First-principles data

With r²SCAN, we obtain for Al8Cu4Sm (I4/mmm) an average Sm Bader charge of 1.26 e, an average Cu Bader charge of -1.43 e and an average Al Bader charge of 0.56 e.

With r²SCAN+rVV10 shifted to the HSE06 gap, we obtain for Br6PbRbTm (P312) an index of refraction at 589 nm for light polarized perpendicular to the c-axis of 1.93 and a refractive index at 589 nm for light polarized along c of 1.87.